Computed values

With r2SCAN, we obtain for hydrogen interstitial defect in a-In-W-O, In/W = 14/1 (18 sampled sites that can trap electrons, Fermi level at the conduction band minimum) (remark: a learned potential made the glass; not checked against measurements; single trapped electrons weren't searched, and may be lower in hybrids) a fraction of sites with thermodynamically stable charge state +1 of 100 %. Calculations on interstitial hydrogen in amorphous indium silicon zinc oxide (In:Si:Zn = 3:1:2) (18 sampled sites that can trap electrons, Fermi level at the conduction band minimum) with HSE06 (remark: a learned potential made the glass; not checked against measurements) yield a fraction of sites with thermodynamically stable charge state +1 of 100 %. Calculations on hydrogen interstitial defect in a-In-Sc-O, In/Sc = 5/1 (12 sampled sites that can trap electrons, Fermi level at the conduction band minimum) with DD-PBE0 (remark: a learned potential made the glass; not checked against measurements) yield a fraction of sites with thermodynamically stable charge state +1 of 100 %.